DFT results

| crystal | system | functional | remark | Mg 2p3/2 binding energy shift with respect to the Mg atom bonded to 10 C in MgCp2 vapour [eV] | initial-state part of the Mg 2p3/2 shift (relative to Mg bonded to 10 C in gaseous MgCp2) [eV] | final-state (screening) part of the Mg 2p3/2 shift (relative to Mg bonded to 10 C in gaseous MgCp2) [eV] |
|---|---|---|---|---|---|---|
| monoclinic HfO<sub>2</sub>(001) hydroxylated to 7.6 bridged OH groups/nm² | Mg atom (in C5H5Mg; bonded to 5 C, and to 3 O of the surface) of the adsorbed product of the step O-H* + MgCp2 → O-Mg(C5H5)* + CpH, coverage 0.95 per nm² | r²SCAN ΔSCF on r²SCAN+rVV10 geometries | not checked against measurements; the product may have lower forms | -1.69 | -0.79 | -0.90 |